DFT results

MACE-MPA-0 (machine-learned potential) gives W replacing Zr (W_{Zr}) in B33 NiZr in Cmcm, orthorhombic (1 out of 12) a substitution energy of 1.62 eV.
PBE predicts that the (11-20) facet of hexagonal AgCo in P-6m2, hexagonal (9.3 Å thick film) has a work function of 3.96 eV.
PBE gives orthorhombic Ti₂ZrHfN₄ in Pmm2, orthorhombic a density of states within about 0.4 eV of the Fermi level of 0.284 states/eV per atom.
r²SCAN gives In2GaAl3As6 in Cm a mean distance from As to its 4 nearest neighbours of 2.520 Å.
MACE-MPA-0 (machine-learned potential) gives Br replacing Se (Br_{Se}) in trigonal HgCd₂SeTe₂ in P3m1, trigonal (1 out of 4) a substitution energy of -0.02 eV.
PBE gives the (11-20) facet of trigonal CdMgSe₂ in P3m1, trigonal (6.5 Å thick film) an ionization potential of 5.98 eV.
PBEsol predicts that a two-dimensional structure of Ge₄H has an ionization potential of 4.19 eV.
PBE gives the (1 0 1) facet of tetragonal NiCoSi₄ in P4/mmm, tetragonal (9.2 Å thick film) (remark: doubtful: it includes the strain energy of another functional's geometry) a surface energy of 1.25 J/m².
LDA gives Mo substituting for W (next to 6 Se) in W2Se3Te in P3m1 (1 in 8) a computed widest gap near the Fermi level of 0.796 eV and a computed gap between filled and empty levels of 0.796 eV.
LDA predicts that a neutral F interstitial (Fᵢ) in trigonal Zr₃Se₄Te₂ in P3m1, trigonal (36-atom simulation cell) has a density of states within about 0.4 eV of the Fermi level of 0.228 states/eV per atom.
HSE06 gives a two-dimensional structure of MoS₂ an electron affinity of 3.98 eV.
r2SCAN+D3(BJ)-ATM predicts that a neutral As vacancy (next to 2 Al and 2 In) in InGaAlAs3 in Cm (36-atom cell, from the pure elements) has a formation energy of 3.30 eV.
r²SCAN gives rock-salt HfN in Fm-3m a bulk modulus of 284 GPa. Measurements on HfN (Fm-3m) find a bulk modulus of 306 GPa (rock salt, from single-crystal elastic constants).
PBEsol gives a (110)-oriented film of PdNbY (thickness ≈ 9 Å, Au substituted for the outermost Pd) a work function of 3.44 eV.
PBEsol predicts that the (0 1 0) facet of orthorhombic Ga₂InAs₃ in Cmc2₁, orthorhombic (7.1 Å thick film) has a surface energy of 0.53 J/m².
PBEsol predicts that HgInGaTe4 in I-4 has a longitudinal speed of sound in a polycrystal of 2.809 km/s, a transverse speed of sound in a polycrystal of 1.555 km/s and an elastic Debye temperature of 161.6 K.